First-principles data

Compound, Symmetry, System, Method, Volume [Å³ per atom]
AsCs5I3K, "C2/m, monoclinic", -, r²SCAN, 53.8
B2MnO8Si2, "P-3, trigonal", -, r²SCAN+U, 10.0
NiCu2GaP4, Pmn21, -, r²SCAN+rVV10, 15.1
Co4HfSi2Zr, "P-6m2, hexagonal", -, r²SCAN, 13.7
BiGa, "Pnnm, orthorhombic", -, r²SCAN+rVV10, 30.5
As4FeOY4, "Pc, monoclinic", -, r²SCAN+rVV10, 21.2
Cs3RbPb2Sn2, P23, -, r²SCAN+rVV10, 47.4
Bi3GaSe6, Pnma, -, r²SCAN+rVV10, 28.3
C3Cr5, "R-3m, rhombohedral", -, r²SCAN, 10.3
BaNbO6RuSr, "P6_3/mmc, hexagonal", -, r²SCAN, 13.2
Ca3N6Ti2V, "P2_1/m, monoclinic", -, r²SCAN, 13.1
Ir5Sc2Ta3, "Cmcm, orthorhombic", -, r²SCAN, 16.5
BiCrMg2, "I4/mmm, tetragonal", -, r²SCAN+rVV10, 22.1
TaMn3C, Pm-3m, -, r²SCAN, 11.4
GeO, "Cmcm, orthorhombic", NSP calculation, r²SCAN+rVV10, 16.0
Li2C2O4·10H2O, P-1, -, r²SCAN+rVV10, 7.8
Nb2Te5Zn2, "P6_3/mmc, hexagonal", -, r²SCAN+rVV10, 27.4
In2Si, "P-3m1, trigonal", -, r²SCAN, 25.0
Cr2O6Os, "P4_2/mnm, tetragonal", -, r²SCAN, 10.1
O4SbSeV, "P2_1, monoclinic", -, r²SCAN+U+rVV10, 13.9
Mn2Al2O7, P2/m, -, r²SCAN, 9.6
RbNaCrSe2, P21/m, -, r²SCAN+rVV10, 26.1
Mg3N3Sc, "P3_1, trigonal", -, r²SCAN, 13.4
CCu2, "P-3m1, trigonal", -, r²SCAN, 9.5
AcAgMgSb2, "P3m1, trigonal", -, r²SCAN+rVV10, 29.6
Ge2Pt3, "Pnma, orthorhombic", -, r²SCAN, 17.2
LiSm2Te5Y, "C2/m, monoclinic", -, r²SCAN, 33.4
BaKLaO9ReTi2, "P4mm, tetragonal", -, r²SCAN+U, 12.4
LaNbS6Sc2, "Cm, monoclinic", -, r²SCAN+rVV10, 23.1
Mn3MoN4, "P-43m, cubic", -, r²SCAN, 12.2
As2MnSn, "I-42d, tetragonal", -, r²SCAN+rVV10, 26.0
AuCuS2, "C2/m, monoclinic", -, r²SCANh, 20.7